Simulation summary

With transition-state theory on PBEsol with r2SCAN+rVV10's prefactor, we obtain for the Cu adatom on pseudomorphic 2 ML Pd/Mo(110) (remark: not checked against measurements; the adatom is partly embedded, or the surface buckles under it; probably depends on the cell's size; the added element's arrangement is assumed; the prefactor is assumed, and may be tenfold off) a rate per path of exchange with a surface atom (25 °C) of 0.00058 s⁻¹, a rate per path of exchange with a surface atom (100 °C) of 0.87 s⁻¹, a rate per path of exchange with a surface atom (250 °C) of 3600 s⁻¹ and a rate per path of exchange with a surface atom (400 °C) of 370000 s⁻¹. Calculations on Mg-doped tetragonal (P42/nmc) ZrO<sub>2</sub> with Mg on 6.25% of cation sites and compensating vacancies on 3.12% of O sites (in-plane lattice fixed to the polar phase's (111) plane at +2% biaxial strain, most stable orientation of this phase, one Zr<sub>30</sub>Mg<sub>2</sub>O<sub>62</sub> special quasirandom structure) with r2SCAN+rVV10 (remark: this method missed its lab check; the tetragonal cell is distorted, and is tetragonal only on average) yield a mean static permittivity (at fixed strain) of 30.5, a static permittivity normal to the film (at fixed strain, with its fourfold axis at about 55° to the film's normal) of 25.2, a lowest principal static permittivity (at fixed strain) of 20.9, a middle principal static permittivity (at fixed strain) of 31.7 and a highest principal static permittivity (at fixed strain) of 39.0. Calculations on MeCHO adsorbed on TiN(111), with a full layer of O in the places of the next N, and H on one O in three (molecularly adsorbed at 1.08 per nm²) with r2SCAN+rVV10 (remark: not checked against measurements; an idealized termination) yield an adsorption energy (negative if bound) of -0.63 eV. With LAK with a full core hole on r2SCAN geometries, we obtain for an O atom (neighbours Ga at 1.88 Å (which has 4 O), Zn at 1.94 Å (4 O), Zn at 2.03 Å (4 O), Ga at 2.23 Å (5 O)) in amorphous oxide with a metal composition of In:Ga:Zn = 2:1:1 (pristine, quenched model 1, 1 eV broadening, energies calibrated against the measured ZnO peak) (remark: such values missed their lab check; a learned potential made the glass) an onset of the O K-edge absorption (where the cross-section reaches 0.25 Mb) of 532.48 eV, a centroid of the O K-edge absorption (over 528 to 548 eV) of 538.25 eV, a peak energy of the O K-edge absorption (1st of 2 peaks) of 534.7 eV and a peak energy of the O K-edge absorption (2nd of 2 peaks) of 537.1 eV. With r2SCAN ΔSCF on HSE06 geometries, we obtain for a Si atom (bonded to 4 N at 1.70 to 1.87 Å; 3.1 Å from the defect's centre; 2.2 Å into the amorphous Si3N4 from the interface at the metal face (0001) of Al0.25Ga0.75N) at an N dangling bond (backed by two Si) (charge +1; 3.5 Å into the amorphous Si3N4 from the interface at the metal face (0001) of Al0.25Ga0.75N) in a stack of Si<sub>3</sub>N<sub>4</sub>/Al<sub>0.25</sub>Ga<sub>0.75</sub>N (polar faces) (remark: atoms' shifts narrowly missed their lab check; one small model of the interface; the frozen core made Si's shifts 12% too large in test molecules) a core-level Si 2p binding-energy shift (relative to the mean line inside the amorphous Si3N4 without the defect) of 0.55 eV. With HSE06 (partly with r2SCAN force constants) + T-matrix and Boltzmann transport, we obtain for Sc on Al's site in wurtzite AlN (space group P63mc) (neutral, 1e20 defects/cm³, averaged over directions) (remark: the same calculation in r2SCAN missed its lab check) a lattice thermal conductivity at 200 K of 319 W/(m K), a lattice thermal conductivity at 400 K of 148 W/(m K) and a lattice thermal conductivity at 600 K of 98.3 W/(m K). Calculations on the reaction Mo(C6H6)2 → C12H11Mo* + H* (by C-H scission) at a full inhibitor layer of acetylacetone (enol) (bound by Hacac → C5H7O2* + ½ H2; 2.7 per nm²), less one molecule per cell, on clean W(110) surface (1.48 nm² periodic slab model) with rev-vdW-DF2//r2SCAN+rVV10 (remark: not checked against measurements; a spectator ligand has slipped on or left its metal; a structure isn't fully relaxed; other bonds change too) yield a transition-state energy (relative to the separated reactants) of -1.15 eV, a shift of the transition-state energy by the inhibitor (inhibited less uninhibited surface, each at its best site) of 2.04 eV and a reaction energy (from the separated reactants to the adsorbed products) of -2.05 eV. With B2GP-PLYP-D3(BJ)//ωB97X-D3(BJ), we obtain for the TiF<sub>3</sub>⁺ + Cl + 2e⁻ channel in electron ionization of gaseous TiF<sub>3</sub>Cl (remark: not checked against measurements) a thermochemical threshold energy at 0 K of 13.42 eV. Calculations on adsorbed SiH<sub>3</sub>CH<sub>2</sub>CHCH<sub>2</sub> on Ni–Si-terminated NiSi(010) (lattice constants ordered b < a < c) with RPBE//rev-vdW-DF2 (remark: the same calculation in rev-vdW-DF2 missed its lab check) yield an adsorption energy (negative if bound) of -1.39 eV and a formation energy (against CH4(g), SiH4(g) and H2(g)) of 1.98 eV. Calculations on an H atom (neighbours Zn at 1.65 Å (which has 3 O), Zn at 1.82 Å (3 O); nearest O at 2.68 and 2.74 Å) at an O vacancy holding one H (charge 0; as H on metal; the missing O was bonded to 1 In and 3 Zn; nearest metals Zn at 1.7 Å, Zn at 1.9 Å, Zn at 2.6 Å, In at 2.7 Å and Ga at 3.2 Å) in non-crystalline InGaZnO<sub>4</sub> with LAK on r2SCAN geometries (remark: not checked against measurements; a learned potential made the glass; this form is never the stable one in HSE06) yield an isotropic ¹H hyperfine coupling of 3.4 MHz, a principal ¹H hyperfine value (smallest in size) of 2.3 MHz, a principal ¹H hyperfine value (middle in size) of 2.6 MHz and a principal ¹H hyperfine value (largest in size) of 5.3 MHz. Calculations on the reaction [C4H12NSi]* + Mo(cht)(CO)3 → [C4H12NSi]Mo(cht)(CO)2* + CO (Mo(cht)(CO)3 = tricarbonyl(cycloheptatriene)molybdenum) at a full inhibitor layer of bis(dimethylamino)dimethylsilane (bound by SiMe2(NMe2)2 + H* → SiC4H12N* + C2H7N; 2.1 per nm²) on amorphous SiO2 with 4.1 OH per nm² (1.45 nm² cell) with r2SCAN+rVV10 (remark: not checked against measurements; from a constrained structure, not a true saddle; one patch of a glass that a learned potential made; the reference layer relaxed to a lower form; the slab has a lower form) yield a transition-state energy (relative to the separated reactants) of 0.72 eV and an activation barrier (from the adsorbed state) of 1.56 eV. With r2SCAN, we obtain for the point defect Fe<sub>i</sub> in sinoite (disilicon dinitride oxide) a distance from the Fe atom to its nearest neighbour, N (charge -1) of 1.99 Å, a distance from the Fe atom to its nearest neighbour, N (charge -2) of 1.99 Å and a distance from the Fe atom to its nearest neighbour, N (charge -3) of 2.02 Å. With rev-vdW-DF2, we obtain for layer of Ti adatoms on the (0001) surface of Ti<sub>5</sub>Si<sub>3</sub> with mixed Si-Ti termination (periodic surface cell of 1.44 square nanometres) a work function (0.7 per nm²) of 4.17 eV, a mean Bader charge per adsorbate (0.7 per nm²) of 0.87 e, a work function (2.8 per nm²) of 3.51 eV, a work function (4.2 per nm²) of 3.22 eV, a work function (15.3 per nm²) of 3.92 eV and a work function (16.0 per nm²) of 3.89 eV. Calculations on the transfer of one CH<sub>3</sub>CH(CH<sub>2</sub>)CH<sub>3</sub> ligand from adsorbed Ir(CH<sub>3</sub>CH(CH<sub>2</sub>)CH<sub>3</sub>)F<sub>5</sub> onto the Al/Ir-terminated IrAl(110) surface to leave adsorbed IrF<sub>5</sub> with harmonic transition-state theory on RPBE//rev-vdW-DF2 (remark: the barrier may be far too high, as the path may not begin at the reactant's lowest pose; only an estimate, as no saddle converged) yield a log10 of the backward rate constant in s⁻¹ (300 °C, per site at unit coverages) of 2.2. Calculations on the reaction AlCH3(g) → AlCH3* (adsorption of a growth species) on clean (10-10) surface of GaN (1.32 nm² simulation cell) with rev-vdW-DF2//r2SCAN+rVV10 (remark: not checked against measurements) yield an adsorption energy (negative if bound) of -3.06 eV. Calculations on a Zn atom (bonded to 4 O; 3.16 Å from the defect) at interstitial H (charge -1; as a hydroxyl; nearest metals Zn at 2.5 Å, Zn at 2.6 Å, Zn at 2.7 Å, In at 2.8 Å and Zn at 3.0 Å) in amorphous In-Zn-O with In:Zn = 1:1 with LAK on r2SCAN geometries (remark: such values missed their lab check; a learned potential made the glass; it may ionize in a larger cell; metals trap two of the electrons, and in HSE06 such forms are almost never as stable as charge +1; includes a lasting rearrangement of the glass) yield a quadrupole coupling C_Q of ⁶⁷Zn of 22.8 MHz. Calculations on the reaction [CH3O3S]* + HfCp(NMe2)3 → NMe2* + [CH3O3S]Hf(C5H5)(NMe2)2* (HfCp(NMe2)3 = (cyclopentadienyl)tris(dimethylamido)hafnium) at a full inhibitor layer of methanesulfonic acid (bound by MeSO3H → CH3SO3* + ½ H2; 5.7 per nm²) on clean Ru(0001) surface (1.57 nm² slab cell, gas phase at 10 Pa) with transition-state theory on optB88-vdW//r2SCAN+rVV10 (remark: not checked against measurements; from a constrained structure, not a true saddle; its electronic state is in doubt; the final products' energy is unknown; with estimated vibrations) yield a log10 of the net rate per site in s⁻¹, ignoring competing reactions (150 °C) of -70.9, a log10 of the net rate per site in s⁻¹, ignoring competing reactions (250 °C) of -58.7 and a log10 of the net rate per site in s⁻¹, ignoring competing reactions (350 °C) of -50.3. With LC-ωPBE-D3(BJ)/SMD//B3LYP-D4, we obtain for the Si–N bond-breaking reaction between HF<sub>2</sub>⁻ and a cluster mimicking silicon nitride (Si(NH<sub>2</sub>)<sub>2</sub>F-NHSiH<sub>3</sub>) under aqueous conditions (no further explicit waters, etchant at 1 mol/L, associative path) (remark: this method missed its lab check; with so few waters the separated reactants lie too high, so the etchant seems too reactive) a Gibbs energy of the reactant complex relative to the separated reactants (25 °C) of 17.6 kJ/mol, a Gibbs energy of the first transition state relative to the separated reactants (Si-F forms, 25 °C) of 41.2 kJ/mol, a Gibbs energy of the first intermediate relative to the separated reactants (adduct, 25 °C) of 13.9 kJ/mol, a Gibbs energy of the second transition state relative to the separated reactants (H transfer, 25 °C) of 48.1 kJ/mol, a Gibbs energy of the second intermediate relative to the separated reactants (adduct, 25 °C) of 19.4 kJ/mol and a Gibbs energy of the third transition state relative to the separated reactants (Si-N breaks, 25 °C) of 41.3 kJ/mol. Calculations on Ru migration by the vacancy mechanism in Ti2AlN (space group P63/mmc) (on Al's site, paired with a vacancy of Al) with PBEsol on r2SCAN geometries (remark: the same calculation in r2SCAN missed its lab check) yield an activation energy of diffusion at a fixed vacancy concentration of 0.84 eV. With r2SCAN+rVV10, we obtain for polar orthorhombic (Pca21) ZrO2 with Te on 3.12% of the cation sites (stress-free, one quasi-random Zr31TeO64 cell, uniform polarization reversal with oxygen crossing the cation planes, through Pbcm) (remark: this method missed its lab check; real films switch at far lower fields) an intrinsic coercive field from the path's steepest slope (forward) of 14.3 MV/cm and an intrinsic coercive field from the path's steepest slope (backward) of 15.1 MV/cm. With LAK on r2SCAN geometries, we obtain for a Ga atom (neighbours O at 1.83, 1.83 and 1.92 Å; nearest metal In at 3.05 Å; 1.63 Å from the defect) with the most spin in its sphere at an O vacancy (charge +1; the missing O was bonded to 2 In, 1 Ga and 1 Zn; nearest metals Ga at 1.6 Å, In at 2.2 Å, In at 2.3 Å, Zn at 2.6 Å and Ga at 3.2 Å) in amorphous oxide with a metal composition of In:Ga:Zn = 3:1:1 (remark: a learned potential made the glass; the structure isn't a minimum in HSE06; it may ionize in a larger cell; this form is never the stable one in HSE06) a net s spin on the atom (in its PAW sphere) of 0.119 electrons, a net p spin on the atom (in its PAW sphere) of 0.103 electrons and a net d spin on the atom (in its PAW sphere) of 0.001 electrons. With PBE0-D3(BJ)//ωB97X-D3(BJ), we obtain for gaseous [ZnBr2]2 (name: zinc dibromide dimer) (remark: not checked against measurements) an adiabatic ionization energy of 10.02 eV, a vertical electron affinity of 0.79 eV, an adiabatic electron affinity (the anion is rearranged) of 1.95 eV and an anion vertical detachment energy (the anion is rearranged) of 3.45 eV. With PBEsol, we obtain for antisite mixing between the sublattices of WSi<sub>2</sub> (tungsten silicide) (space group I4/mmm, no. 139) (chemical long-range order 0.90 on a scale from 0 for random to 1 for ordered) a typical distance from W to the nearest W of 3.16 Å, a typical distance from W to the nearest Si of 2.58 Å and a typical distance from Si to the nearest Si of 2.59 Å. Calculations on a substitutional vanadium impurity at the Ti site in anatase (titanium(IV) oxide) (lowest formation energy configuration for each q) with HSE06 (remark: the supercell may bias an open shell's anisotropy; not checked against measurements) yield a lowest principal value of the elastic dipole (positive if it expands the crystal) (charge 0) of -3.0 eV, a middle principal value of the elastic dipole (positive if it expands the crystal) (charge 0) of -1.2 eV and a highest principal value of the elastic dipole (positive if it expands the crystal) (charge 0) of 0.5 eV.